tetragonal As4GeIn2Zn (space group I-42m) was studied in r2SCAN meta-GGA, where its E_f equals -0.29 eV/atom.

Zr3PdNi3As4 (space group Pm) was studied in r2SCAN meta-GGA, where its E_f equals -0.88 eV/atom.

UCo2Ni2In (space group C2221) was studied in r2SCAN meta-GGA, where its E_f equals -0.06 eV/atom.

rhombohedral NaRhS2 (space group R3m) was studied in BEEF-vdW, where its E_f equals -0.79 eV/atom.

Within SevenNet-0 (machine-learned potential), tetragonal Ir4NiRh5 (space group P4/mmm) is found to have an E_f of 0.03 eV/atom.

Within r2SCAN meta-GGA, monoclinic Ag5S4Sb (space group C2/m) is found to have an E_f of -0.10 eV/atom.

tetragonal CuNi2Zr (space group I4/mmm) was studied in r2SCAN meta-GGA, where its E_f equals -0.31 eV/atom.

V9Se8 (space group P1) was studied in PET-OMAD-S (machine-learned potential), where its E_f equals -0.72 eV/atom.

tetragonal Br4Cs2F2Mn (space group I4/mmm) was studied in DFT (PBEsol), where its E_f equals -1.77 eV/atom.

Within SCAN+rVV10, AsTe (space group Cmcm) (remark: doubtful: it includes the strain energy of another functional's geometry) is found to have an E_f of 0.17 eV/atom.

monoclinic PtTe4Ti (space group P2/m) was studied in r2SCAN+D3(BJ), where its E_f equals -0.53 eV/atom.

Within DFT (PBEsol), monoclinic Co4NiPt5 (space group P2/m) is found to have an E_f of -0.08 eV/atom.